r2SCAN meta-GGA predicts that LiFe3O6 [R3] has a formation energy per atom of -1.6 eV per atom.
r2SCAN meta-GGA predicts that Ti2RhSi2 [P4/mbm] has a theoretical density of 5.83 g/cm^3, a cohesive energy of 5.76 eV per atom and a total density of states (TDOS) at EF of 0.517 per eV per atom.
HSEsol gives Rb3SbS3 [P213] a formation energy per atom of -1.1 eV per atom.
r2SCAN meta-GGA predicts that MnTh₃Sb₄N₂ [P4/nmm, #129] has a theoretical density of 8.57 g/cm^3, an E_hull (compound itself excluded from the hull) of 8 meV atom⁻¹, a cohesive energy of 5.30 eV per atom and a total density of states (TDOS) at EF of 0.20 per eV per atom.
DD-r2SCANH with spin-orbit coupling gives Rb3CuC4 [I-4m2] a DD-r²SCANH direct–fundamental gap difference Eg,dir − Eg of 0.26 eV.
DFT (PBE) gives Ir₂Lu [P6₃/mmc, #194] a theoretical density of 17.58 g/cm^3, an E_hull (compound itself excluded from the hull) of -136 meV atom⁻¹, a cohesive energy of 7.09 eV per atom and a total density of states (TDOS) at EF of 0.34 per eV per atom.
DFT (PBE) gives lead selenide [P6₃/m, #176] a formation energy per atom of -0.5 eV per atom. Measurements on PbSe (Fm-3m) find a formation enthalpy of -102.9 kJ/mol (298 K).
r2SCAN+rVV10 gives K2PtAt6 [P21/c] a volume of 40 Å^3/atom.